Computed values

[HSE06 with spin–orbit coupling] NaYS2 in R-3m, electrons in the conduction band: Seebeck coefficient at 300 K (doping 1e+18 per cm³) = -534 μV/K, Seebeck coefficient at 300 K (doping 1e+19 per cm³) = -337 μV/K, Seebeck coefficient at 300 K (doping 1e+20 per cm³) = -155 μV/K, Seebeck coefficient at 300 K (doping 1e+21 per cm³) = -42 μV/K
[r2SCAN with spin–orbit coupling] K2ScSi4O10F in I4/m, holes: Seebeck coefficient at 300 K (doping 1e+18 per cm³) = 684 μV/K, Seebeck coefficient at 300 K (doping 1e+19 per cm³) = 486 μV/K, Seebeck coefficient at 300 K (doping 1e+20 per cm³) = 288 μV/K, Seebeck coefficient at 300 K (doping 1e+21 per cm³) = 99 μV/K
[r2SCAN with spin–orbit coupling] KCdCl3 in Pnma, holes: Seebeck coefficient at 300 K (doping 1e+18 per cm³) = 730 μV/K, Seebeck coefficient at 300 K (doping 1e+19 per cm³) = 532 μV/K, Seebeck coefficient at 300 K (doping 1e+20 per cm³) = 335 μV/K, Seebeck coefficient at 300 K (doping 1e+21 per cm³) = 146 μV/K
[HSE06 with spin–orbit coupling] ordered W0.5Mo0.5Se2 in P-3m1, electrons in the conduction band: Seebeck coefficient at 300 K (doping 1e+18 per cm³) = -583 μV/K, Seebeck coefficient at 300 K (doping 1e+19 per cm³) = -386 μV/K, Seebeck coefficient at 300 K (doping 1e+20 per cm³) = -200 μV/K, Seebeck coefficient at 300 K (doping 1e+21 per cm³) = -60 μV/K
[r2SCAN with spin–orbit coupling] Ba2YGaTe5 in Cmc21, holes (remark: The undoped crystal's own electrons and holes change the coefficient by 10 μV/K or more up to 10¹⁸ per cm³ at 600 K and up to 10¹⁹ at 900 K, and the second set's often at heavier doping and lower temperature too. Those values, of which some even have their sign reversed, hang on the gap, and on giving electrons and holes the same relaxation time. r2SCAN usually makes a gap too narrow. HSE06 gives these bands a gap of 0.82 eV): Seebeck coefficient at 300 K (doping 1e+18 per cm³) = 415 μV/K, Seebeck coefficient at 300 K (doping 1e+19 per cm³) = 230 μV/K, Seebeck coefficient at 300 K (doping 1e+20 per cm³) = 104 μV/K, Seebeck coefficient at 300 K (doping 1e+21 per cm³) = 22 μV/K
[r2SCAN with spin–orbit coupling] RbZn4P3 in P4/mmm, electrons in the conduction band (remark: The undoped crystal's own electrons and holes change the coefficient by 10 μV/K or more up to 10¹⁸ per cm³ at 600 K and up to 10¹⁹ at 900 K, and the second set's often at heavier doping and lower temperature too. Those values hang on the gap, and on giving electrons and holes the same relaxation time. r2SCAN usually makes a gap too narrow. HSE06 gives these bands a gap of 0.96 eV): Seebeck coefficient at 300 K (doping 1e+18 per cm³) = -414 μV/K, Seebeck coefficient at 300 K (doping 1e+19 per cm³) = -218 μV/K, Seebeck coefficient at 300 K (doping 1e+20 per cm³) = -49 μV/K
[HSE06 with spin–orbit coupling] Al2BiAs in I-42d, electrons in the conduction band: Seebeck coefficient at 300 K (doping 1e+18 per cm³) = -207 μV/K, Seebeck coefficient at 300 K (doping 1e+19 per cm³) = -160 μV/K, Seebeck coefficient at 300 K (doping 1e+20 per cm³) = -94 μV/K, Seebeck coefficient at 300 K (doping 1e+21 per cm³) = -41 μV/K
[r2SCAN with spin–orbit coupling] tetragonal double perovskite Ba2YTaO6, electrons in the conduction band: Seebeck coefficient at 300 K (doping 1e+18 per cm³) = -557 μV/K, Seebeck coefficient at 300 K (doping 1e+19 per cm³) = -364 μV/K, Seebeck coefficient at 300 K (doping 1e+20 per cm³) = -196 μV/K, Seebeck coefficient at 300 K (doping 1e+21 per cm³) = -77 μV/K
[HSE06 with spin–orbit coupling] ZrTeO5 in C2/c, holes: Seebeck coefficient at 300 K (doping 1e+18 per cm³) = 591 μV/K, Seebeck coefficient at 300 K (doping 1e+19 per cm³) = 393 μV/K, Seebeck coefficient at 300 K (doping 1e+20 per cm³) = 204 μV/K, Seebeck coefficient at 300 K (doping 1e+21 per cm³) = 64 μV/K
[r2SCAN with spin–orbit coupling] La3BiTe3 in R-3, holes (remark: The undoped crystal's own electrons and holes change the coefficient by 10 μV/K or more up to 10¹⁹ per cm³ at 600 K and up to 10²⁰ at 900 K, and the second set's often at heavier doping and lower temperature too. Those values, of which some even have their sign reversed, hang on the gap, and on giving electrons and holes the same relaxation time. r2SCAN usually makes a gap too narrow. HSE06 gives these bands a gap of 0.49 eV): Seebeck coefficient at 300 K (doping 1e+18 per cm³) = 502 μV/K, Seebeck coefficient at 300 K (doping 1e+19 per cm³) = 309 μV/K, Seebeck coefficient at 300 K (doping 1e+20 per cm³) = 137 μV/K, Seebeck coefficient at 300 K (doping 1e+21 per cm³) = 24 μV/K
[r2SCAN with spin–orbit coupling] Sn2O3 in R-3, holes: Seebeck coefficient at 300 K (doping 1e+18 per cm³) = 448 μV/K, Seebeck coefficient at 300 K (doping 1e+19 per cm³) = 254 μV/K, Seebeck coefficient at 300 K (doping 1e+20 per cm³) = 94 μV/K, Seebeck coefficient at 300 K (doping 1e+21 per cm³) = 36 μV/K
[HSE06 with spin–orbit coupling] RuAl2 in I4/mmm, electrons: Seebeck coefficient at 300 K (doping 1e+18 per cm³) = -606 μV/K, Seebeck coefficient at 300 K (doping 1e+19 per cm³) = -409 μV/K, Seebeck coefficient at 300 K (doping 1e+20 per cm³) = -224 μV/K, Seebeck coefficient at 300 K (doping 1e+21 per cm³) = -106 μV/K
[HSE06 with spin–orbit coupling] plumboselite (Pb3O2(SeO3)), electrons in the conduction band: Seebeck coefficient at 300 K (doping 1e+18 per cm³) = -429 μV/K, Seebeck coefficient at 300 K (doping 1e+19 per cm³) = -241 μV/K, Seebeck coefficient at 300 K (doping 1e+20 per cm³) = -123 μV/K, Seebeck coefficient at 300 K (doping 1e+21 per cm³) = -66 μV/K
[HSE06 with spin–orbit coupling] powellite (CaMoO4), holes: Seebeck coefficient at 300 K (doping 1e+18 per cm³) = 737 μV/K, Seebeck coefficient at 300 K (doping 1e+19 per cm³) = 539 μV/K, Seebeck coefficient at 300 K (doping 1e+20 per cm³) = 344 μV/K, Seebeck coefficient at 300 K (doping 1e+21 per cm³) = 166 μV/K
[HSE06 with spin–orbit coupling] walstromite (BaCa2Si3O9), holes: Seebeck coefficient at 300 K (doping 1e+18 per cm³) = 730 μV/K, Seebeck coefficient at 300 K (doping 1e+19 per cm³) = 532 μV/K, Seebeck coefficient at 300 K (doping 1e+20 per cm³) = 332 μV/K, Seebeck coefficient at 300 K (doping 1e+21 per cm³) = 121 μV/K
[HSE06 with spin–orbit coupling] La3AuO6 in P2/m, electrons in the conduction band: Seebeck coefficient at 300 K (doping 1e+18 per cm³) = -548 μV/K, Seebeck coefficient at 300 K (doping 1e+19 per cm³) = -351 μV/K, Seebeck coefficient at 300 K (doping 1e+20 per cm³) = -168 μV/K, Seebeck coefficient at 300 K (doping 1e+21 per cm³) = -48 μV/K